DFT results

When the Hf_Zr defect (site 2 of 3) in trigonal Zr3S2Te4 (#156) (substitution level 1/12) is calculated with rev-vdW-DF2 (remark: doubtful: it includes the strain energy of another functional's geometry), the substitutional energy is 0.17 eV. When the Mo_Al defect in cubic double perovskite strontium aluminum tantalate (substitution level 1/4) is calculated with HSE06 (remark: doubtful: it includes the strain energy of another functional's geometry), the substitutional energy is 4.22 eV. We ran r²SCAN on Be substituting for Si in CrB-type ScSi (Cmcm) (1 in 14) and found that its substitutional energy is 1.20 eV. We ran HSE06 on Nb substituting for Si in Ta2Si (I4/mcm) (1 in 8) and found that its substitutional energy is 4.20 eV. When Pt substituting for Sn in A15 Nb3Sn (Pm-3n) (1 in 8) is calculated with r2SCAN+D3(BJ), the substitutional energy is -0.64 eV. When the N_S defect (site 6 of 6) in monoclinic HfTiS3Se (#8) (substitution level 1/18) is calculated with HSE06+D3(BJ) (remark: doubtful: it includes the strain energy of another functional's geometry), the substitutional energy is 1.72 eV. When the Ge_Sb defect in monoclinic Y4SbAsSe2 (#10) (substitution level 1/4) is calculated with r²SCAN, the substitutional energy is -0.04 eV. When the Mg_In defect in trigonal Y3IrPdAgIn3 (#143) (substitution level 1/9) is calculated with LDA (remark: doubtful: it includes the strain energy of another functional's geometry), the substitutional energy is 0.43 eV. We ran PET-OMat-S (machine-learned potential) on the Bi_Mg defect in tetragonal MgZnSn2As4 (#82) (substitution level 1/5) and found that its substitutional energy is 2.00 eV. When the I_Se defect (next to 1 Ca and 3 Mo) in Chevrel phase CaMo6Se8 (substitution level 1/16) is calculated with r²SCAN, the substitutional energy is 0.81 eV. We ran MACE-MPA-0 (machine-learned potential) on S substituting for P (site 2 of 3) in In6P5As (P-4m2) (1 in 10) and found that its substitutional energy is -0.30 eV. We ran PBEsol on the Ru_Co defect (12-fold site) in hexagonal Co2Al5 (#194) (substitution level 1/8) and found that its substitutional energy is -0.25 eV. We ran r²SCAN on the Fe_Ni defect in cubic Nb3Ni (#223) (substitution level 1/8) and found that its substitutional energy is 0.67 eV. We ran r2SCAN+D3(BJ)-ATM+SOC on the Sn_Al defect (site 6 of 7) in monoclinic MoAl4 (#8) (substitution level 1/24) and found that its substitutional energy is 0.72 eV. When the Co_Ni defect in tetragonal MgNi2P2 (#139) (substitution level 1/10) is calculated with HSE06, the substitutional energy is 0.62 eV. When the P_Se defect (next to 3 Pt) in trigonal Sn3PtS6Se2 (#156) (substitution level 1/6) is calculated with PET-OMat-S+D3(BJ) (machine-learned potential), the substitutional energy is 0.68 eV. We ran mBEEF on the Bi_Te defect (next to 2 Ba, 1 Ca and 3 Sr) in monoclinic BaSr2CaTe4 (#10) (substitution level 1/16) (remark: doubtful: it includes the strain energy of another functional's geometry) and found that its substitutional energy is 3.14 eV. We ran BLYP on the Rh_In defect in thortveitite-type indium pyrosilicate (substitution level 1/8) (remark: doubtful: it includes the strain energy of another functional's geometry) and found that its substitutional energy is 2.62 eV. We ran r²SCAN on Lu substituting for Cd in Cu2CdGeTe4 (I-42m) (1 in 4) (remark: doubtful: it includes the strain energy of another functional's geometry) and found that its substitutional energy is -1.06 eV. When Sb substituting for Cu in Pt7Cu (Fm-3m) (1 in 4) is calculated with HSE06 (remark: doubtful), the substitutional energy is -0.70 eV. When C substituting for B in α-MoB2 (P6/mmm) (1 in 16) is calculated with PBEsol, the substitutional energy is 2.03 eV. When the Ga_Cd defect in tetragonal CdHg3Se4 (#121) (substitution level 1/4) is calculated with HSE06 (remark: doubtful: it includes the strain energy of another functional's geometry), the substitutional energy is 0.46 eV. When the Ir_Co defect in trigonal CoSi4 (#152) (substitution level 1/6) is calculated with vdW-DF-cx (remark: doubtful: it includes the strain energy of another functional's geometry), the substitutional energy is -0.31 eV. We ran r2SCAN+D3(BJ)-ATM on S substituting for Se in 1T-VSe2 (P-3m1) (1 in 18) (remark: doubtful: it includes the strain energy of another functional's geometry) and found that its substitutional energy is -0.49 eV.